Calculated properties

TaRh2Al (space group I4/mmm)
functional: r²SCAN
resistivity ρ at 300 K: 35.9 micro-ohm cm

V2Pt3Zn (space group P4/mmm), +1.5% uniaxial strain along [001], other dimensions held
functional: r²SCAN
mean nearest-neighbour distance: 2.693 angstrom
shortest Pt nearest-neighbour distance: 2.676 angstrom
maximum first-shell Pt–neighbour separation r_max: 2.745 angstrom

YCr2SiP (space group I4mm)
functional: r2SCAN+rVV10
remark: not the ground state
magnetization M: 0.94 μB/atom

Hf2ZrGa3Al6 (space group Fmmm), biaxial ε∥ = -0.8%, (001) plane
functional: r²SCAN
lowest optical-branch frequency at the BZ center (negative for an imaginary mode): 72.52 cm^-1

CuSiO3 (space group Pmma), -3% uniaxial deformation along [010]
functional: PBEsol+SOC
remark: not the ground state
magnetization M: 0.20 μB/atom

In4S3SeTe2 (space group R3m), keeping the Sb4S3SeTe2 lattice
functional: r2SCAN+D3(BJ)
lowest optical-branch frequency at the BZ center (negative for an imaginary mode): -125.4 cm^-1

WVC2 (space group Amm2)
functional: r²SCAN
density of states N(E) averaged over approximately EF ± 0.2 eV: 0.705 states/eV per atom

rhombohedral graphite (C) (space group R-3m), -1% uniaxial deformation along [11-20]
functional: LDA
lowest optical-branch frequency at the BZ center (negative for an imaginary mode): 879.6 cm^-1

Ta2RhAl3 (space group P63/mmc)
functional: HSE06
density of states N(E) averaged over approximately EF ± 0.4 eV: 0.433 states/eV per atom
Hill-averaged shear modulus GH: 115.8 GPa
E_VRH: 289.0 GPa
elastic stiffness c11: 326.8 GPa
elastic stiffness c12: 105.5 GPa
elastic stiffness c13: 124.4 GPa

GaAl3AsP2Sb (space group Amm2)
functional: HSE06
density: 3.670 g/cc
mean nearest-neighbour distance: 2.430 angstrom
a-axis lattice constant: 4.028 angstrom
unit cell dimension b: 8.062 angstrom
c-axis length: 11.40 angstrom
average distance between As and its 4 nearest neighbours: 2.479 angstrom

HgMn3S2Te2 (space group R3m)
functional: PBEsol
remark: not the ground state
calculated energy gap: 0.00 eV

TlSiP (space group R3m)
functional: HSE06
calculated lowest direct band-gap energy E_dir: 0.406 eV